{"compound": "Li8Cu", "space_group": "I4/mmm", "system": "-2% biaxial strain in the (100) plane", "method": "BEEF-vdW", "density of states within about 0.2 eV of the Fermi level [states/eV per atom]": 0.442}
{"compound": "Ca4BiSe2Cl", "space_group": "I4/mmm", "method": "TPSS", "formation energy [eV/atom]": -1.8}
{"compound": "dicesium cerium hexachloride", "space_group": "#225", "method": "r²SCAN", "lowest optical phonon at the zone centre (negative if imaginary) [cm⁻¹]": 34.03}
{"compound": "HfNi₂Ru₄Zn", "space_group": "#38", "system": "-0.75% biaxial strain parallel to (001)", "method": "HSE06", "volume [Å³/atom]": 14}
{"compound": "BeGa₂Te₄", "space_group": "#82", "system": "-1% biaxial strain parallel to (001)", "method": "RS-DDH", "calculated smallest direct gap [eV]": 1.761}
{"compound": "Nb₂Co₃Si", "space_group": "#194", "method": "PET-OMat-S (machine-learned potential)", "shear modulus (Hill average) [GPa]": 109.3, "Young's modulus (Hill average) [GPa]": 278.1, "elastic constant C11 [GPa]": 373.7, "elastic constant C12 [GPa]": 113.4, "elastic constant C13 [GPa]": 125.7, "elastic constant C33 [GPa]": 356.8}
{"compound": "ordered TaW₀.₅Mo₂.₅", "space_group": "#139", "method": "HSE06", "volume [Å³/atom]": 16}
{"compound": "Sr₄AgCu₃", "space_group": "#25", "system": "+1% [100] uniaxial strain", "method": "r²SCAN", "lattice constant a [Å]": 4.499, "lattice constant b [Å]": 4.497, "lattice constant c [Å]": 11.56, "density [g/cm³]": 4.606, "mean distance to the nearest neighbour [Å]": 2.895, "shortest distance from Cu to its first shell of neighbours [Å]": 2.525}
{"compound": "Rb₄HfSe₄", "space_group": "#121", "method": "HSE06", "calculated band gap [eV]": 3.0}
{"compound": "Hf₂TaPdSi₄", "space_group": "#25", "method": "MACE-MPA-0 (machine-learned potential)", "lowest optical phonon at the zone centre (negative if imaginary) [cm⁻¹]": 17.81}
{"compound": "Cs₃H₂F", "space_group": "#164", "method": "PBE0", "calculated band gap [eV]": 4.5}
{"compound": "SnMgS2", "space_group": "I-42d", "method": "WC", "mean electron effective mass [m_e]": 0.52}